DFT results

Calculations on La₂Pb₅ (space group Cmmm, No. 65) with r2SCAN+rVV10 yield a volume of 30.0 Å³/atom.